{"formula": "Ti2WB2", "sg": "#127", "xc": "r2SCAN", "DOS near EF (about ±0.2 eV) [states/eV per atom]": 0.431}
{"formula": "Y2AuSi2", "sg": "#127", "xc": "v2-sregTM", "DOS near EF (about ±0.2 eV) [states/eV per atom]": 0.542}
{"formula": "HfFeGe(001) slab", "sg": "#129", "case": "film thickness 18.7 Å", "xc": "r2SCAN+rVV10", "DOS near EF (about ±0.2 eV) [states/eV per atom]": 0.430}
{"formula": "Ag6Al(11-20) slab", "sg": "#148", "case": "film thickness 7.6 Å", "xc": "PBEsol", "DOS near EF (about ±0.2 eV) [states/eV per atom]": 0.381}